{"compound": "α-cristobalite SiO2(101) with 4.9 single silanols per nm²", "system": "gain peak (mostly the bend of OH bonded to Si and Zr) in the infrared difference spectrum (after less before, reacting groups only, field normal to the surface, 20 cm-1 line width) of the step O-SiMe3* + ZrCl4 → O-ZrCl3* + SiMe3Cl (earlier: SiMe3(NMe2) binds at O-H and loses NMe2 as HNMe2), 1.6 nm² cell", "method": "r2SCAN+rVV10", "remark": "such values missed their lab check in r2SCAN+rVV10; the product may have lower forms", "ν̃_harm [1/cm]": 1117}